{"compound": "methylated amorphous SiO2 with 2.8 Si-CH3/nm² and 1.4 OH/nm² (model of SiOCH)", "system": "(1,3-cyclohexadiene)(p-cymene)ruthenium adsorbed on a full inhibitor layer of (dimethylamino)trimethylsilane (bound by SiMe3(NMe2) + H* → SiC3H9* + C2H7N; 0.7 per nm²), 1.45 nm² supercell", "method": "ωB97M-V//r2SCAN+rVV10", "remark": "not checked against measurements; one patch of a glass that a learned potential made; the slab may have a lower form", "molecular adsorption energy (negative if bound) [eV]": -0.95}